{"compound": "Hf₃Sn₂", "space_group": "P4/mbm, No. 127", "method": "SevenNet-l3i5 (machine-learned potential)", "single-crystal elastic constant C44 [GPa]": 56.84, "isotropic Poisson ratio (VRH)": 0.374, "polycrystalline longitudinal sound velocity [km/s]": 3.738, "polycrystalline shear wave velocity [km/s]": 1.674, "Debye characteristic temperature from elastic data [K]": 200.1}
{"compound": "C₇H₈O₂Te", "space_group": "P1̄, No. 2", "system": "under uniaxial strain of -0.75% in the [010] direction", "method": "HSEsol", "calculated bandgap energy [eV]": 2.94}